Calculated properties

TaTiMg2N4 (No. 10) by SCAN -> electronic density of states near the Fermi level (within about 0.2 eV) 0.240 states/eV per atom
3R-CuYO2, under biaxial strain of -1% in the (11-20) plane by HSE06 -> average volume per atom 15 Å³ per atom
Ge3P4 (No. 227) by WC -> electronic density of states near the Fermi level (within about 0.4 eV) 0.499 states/eV per atom
SnPt2TiCa (No. 119) by PBEsol+DMFT -> largest long-lived d-shell local moment in the paramagnetic state 0.240 μB, largest instantaneous d-electron local moment 1.652 μB, quasiparticle mass enhancement 1.137